Calculated properties

DFT-LDA run on orthorhombic TiCo2Al (#44), (100)-oriented surface, 9.2 Å film (remark: doubtful: a missing or small moment may come from starting with too little spin, or none) finished: work function = 4.63 eV
DFT-LDA run on orthorhombic Y3ZnN (#63), (100)-oriented surface, 3.5 Å film finished: work function = 1.98 eV
HSEsol run on alpha-Ta, (001)-oriented surface, 11.5 Å film finished: work function = 3.89 eV [expt.: work function 4.15 eV (single crystal, (001) face)]
rev-vdW-DF2 run on monoclinic Hf2Nb2C3 (#12), (001)-oriented surface, 16.0 Å film finished: work function = 3.76 eV
r²SCAN+rVV10 run on rhombohedral Bi2PoSe2 (#160), isolated sheet, 3 layers (remark: doubtful) finished: work function = 6.19 eV
r2SCAN meta-GGA run on Mg2ZrRh (P4mm), (110) surface, 6.9 Å film finished: work function = 3.82 eV
r²SCAN+D3(BJ) run on monoclinic Ta2W3S10 (#8), isolated sheet, 1 layer finished: work function = 5.88 eV
DFT-LDA run on LaAuGaAl2 (Imm2), (100) surface, 8.6 Å film finished: work function = 4.20 eV
DFT (PBEsol) run on Sc2RuIr, (110)-oriented film, about 9 Å thick, with Pt for the outermost Ir finished: work function = 4.23 eV
WC run on tetragonal MnFe3PtNi3 (#99), (110)-oriented surface, 9.2 Å film finished: work function = 4.44 eV
HSE06 hybrid DFT run on cubic IrPdCuGa (#216), (110)-oriented surface, 6.3 Å film finished: work function = 4.99 eV
optB86b-vdW run on hexagonal Hf3Ti3Ge2Si (#189), (10-10)-oriented surface, 18.1 Å film finished: work function = 3.94 eV
HSE06 hybrid DFT run on orthorhombic Ni5Ga6 (#71), (001)-oriented surface, 11.9 Å film finished: work function = 4.71 eV
GAM run on tetragonal BaNiGa3 (#107), (100)-oriented surface, 4.4 Å film finished: work function = 2.99 eV
HSE06 hybrid DFT run on Mg4Pt2GaGe, (11-20) film, about 11 Å thick (on the ordered crystal's own axes), with Cd for the outermost Mg finished: work function = 4.45 eV
DFT (PBEsol) run on tetragonal SrRuIrSi2 (#119), (100)-oriented surface, 12.5 Å film finished: work function = 4.05 eV
DFT (PBEsol) run on monoclinic Mn3Co2 (#15), (001)-oriented surface, 5.8 Å film (remark: doubtful) finished: work function = 4.61 eV
HSE06 hybrid DFT run on Zr3Ti2Ag (P4/mmm), (110) surface, 10.8 Å film finished: work function = 3.85 eV
DFT (PBEsol) run on orthorhombic BaAgSi (#71), (100)-oriented surface, 6.7 Å film finished: work function = 3.31 eV
HSE06 hybrid DFT run on hexagonal Mg3Pt2PdGa3 (#189), (10-10)-oriented surface, 12.0 Å film finished: work function = 3.98 eV
optB88-vdW run on tetragonal Ru4PdSi5 (#123), (110)-oriented surface, 6.2 Å film finished: work function = 5.17 eV
DFT-LDA run on orthorhombic Mo2Si3C5 (#44), (010)-oriented surface, 15.3 Å film finished: work function = 5.35 eV
DFT (PBEsol) run on orthorhombic LaAgZn2 (#62), (001)-oriented surface, 10.2 Å film finished: work function = 2.76 eV
HSE06 hybrid DFT run on orthorhombic FeZn2 (#63), (110)-oriented surface, 10.2 Å film (remark: doubtful) finished: work function = 4.33 eV
DFT (PBEsol) run on Si3CSn2 (Cm), (010) surface, 7.7 Å film finished: work function = 4.57 eV
DFT-LDA run on hexagonal Rh3Pt (#194), (0001)-oriented surface, 4.4 Å film finished: work function = 5.66 eV
HSE06 hybrid DFT run on hexagonal Sc3Zr (#194), (0001)-oriented surface, 5.1 Å film finished: work function = 3.71 eV
r²SCAN+SOC run on orthorhombic WRhPt (#44), (100)-oriented surface, 4.1 Å film finished: work function = 4.62 eV
r²SCAN+SOC run on orthorhombic CaIr2B2 (#70), (010)-oriented surface, 4.6 Å film finished: work function = 4.28 eV
r2SCAN meta-GGA run on trigonal Co2Ag (#164), (10-10)-oriented surface, 9.1 Å film finished: work function = 4.68 eV
TM run on Ga2BP3 (P3m1), (11-20) surface, 5.4 Å film finished: work function = 5.20 eV
DFT (PBEsol) run on orthorhombic LaAu (#62), (001)-oriented surface, 5.9 Å film finished: work function = 2.74 eV